When tetragonal Rh-Co-Ni-Pt compound RhCo₃Ni₂Pt₆ (I4/mmm) is calculated with r2SCAN, the D(E) averaged from about 0.4 eV below to about 0.4 eV above EF is 0.876 states/eV per atom, the spin polarisation near the Fermi level is -44.91 % and the maximum local spin moment is 2.251 μ_B.
When tetragonal manganese aluminum silicide (Mn₂AlSi) (I4/mmm) (treated as non-magnetic) is calculated with PBEsol, the D(E) averaged from about 0.4 eV below to about 0.4 eV above EF is 1.433 states/eV per atom and the total energy relative to the ferromagnetically initialized calculation is 60.12 meV per Mn atom.
When Pd2Pt7AuAg (Cm) (+0.5% biaxial strain in the (010) plane) is calculated with WC, the D(E) averaged from about 0.4 eV below to about 0.4 eV above EF is 1.319 states/eV per atom.
We ran PBEsol on orthorhombic indium antimonide (InSb) (Pmna) (-1.5% [001] uniaxial strain) and found that its D(E) averaged from about 0.4 eV below to about 0.4 eV above EF is 0.502 states/eV per atom and its uniaxial stress (tension positive) is -1.237 GPa.
We ran LDA on TiOF (P41212) and found that its D(E) averaged from about 0.4 eV below to about 0.4 eV above EF is 0.795 states/eV per atom, its spin polarisation near the Fermi level is 30.47 % and its maximum local spin moment is 0.586 μ_B.
We ran r2SCAN on Li9Zn2 (C2/m) and found that its D(E) averaged from about 0.4 eV below to about 0.4 eV above EF is 0.375 states/eV per atom.
When CrWB8 (Pmn21) is calculated with r2SCAN, the D(E) averaged from about 0.4 eV below to about 0.4 eV above EF is 0.112 states/eV per atom.
When orthorhombic V-Au compound VAu₂ (Cmcm) (under biaxial strain of -0.5% in the (001) plane) is calculated with r2SCAN, the D(E) averaged from about 0.4 eV below to about 0.4 eV above EF is 0.618 states/eV per atom and the maximum local spin moment is 2.138 μ_B.
We ran optPBE-vdW on monoclinic In₅GaN₅As (Cm) (under biaxial strain of -2% in the (001) plane) and found that its D(E) averaged from about 0.4 eV below to about 0.4 eV above EF is 0.077 states/eV per atom.
We ran HSEsol on tetragonal Li-Nb-Ir-Al compound LiNbIrAl (P-42m) (ε_biax = +1.6% in the (100) plane, all other strains zero) and found that its D(E) averaged from about 0.4 eV below to about 0.4 eV above EF is 0.127 states/eV per atom, its E(ε) − E(0) is 9.195 meV per atom and its mean in-plane normal stress in the tension-positive convention is 6.168 GPa.
We ran r2SCAN on monoclinic Y₆As₂Sb₃Bi (C2/m) (under biaxial strain of -0.5% in the (001) plane) and found that its D(E) averaged from about 0.4 eV below to about 0.4 eV above EF is 0.116 states/eV per atom, its E(ε) − E(0) is 0.612 meV per atom and its mean in-plane normal stress in the tension-positive convention is -0.651 GPa.
We ran PBEsol on rhombohedral Ta₂Nb₂SiC₂ (R3m) (R3m configuration, 43% heteroatomic pairs) and found that its D(E) averaged from about 0.4 eV below to about 0.4 eV above EF is 0.610 states/eV per atom.